[PBE] TiPdAlAs in Pmn21: volume per atom = 17.1 Å³/atom
[LDA] Pb2ZrTiO6 in Amm2, No. 38, +2% uniaxial strain along [100]: hole effective mass (harmonic mean over directions) = 0.523 m₀, strain-induced change in total energy = 2.863 meV per atom, uniaxial stress (tension positive) = 3.633 GPa
[PET-OMat-S (machine-learned potential)] Li2GeTeO6 in R3, No. 146, -1.5% biaxial strain in the (11-20) plane, other dimensions held: strain-induced change in total energy = 5.089 meV per atom, half-trace of the in-plane stress tensor (compression negative) = -5.790 GPa
[LAK] Sr3Zr2O7 in I4/mmm, No. 139, on the lattice of Sr3Ti2O7: calculated minimum vertical band gap = 4.380 eV
[CHGNet 0.3.0 (machine-learned potential)] La3FeAl2O9 in P4/mmm, No. 123, -1.5% uniaxial strain along [001]: strain-induced change in total energy = 1.620 meV per atom, uniaxial stress (tension positive) = -3.142 GPa
[PET-MAD-S 1.6+D3(BJ) (machine-learned potential)] HgCd2SeTe2 in Imm2, No. 44: bulk modulus = 43 GPa
[r2SCAN] HfMoN2 in P-6, No. 174, +1% uniaxial strain along [0001]: near-Fermi-level density of states (DOS, window half-width ≈ 0.4 eV) = 0.170 states/eV per atom
[PBE] B2AlP2As in P3m1, No. 156: minimum optical phonon frequency ω_min at the Γ point (imaginary modes negative) = 102.5 1/cm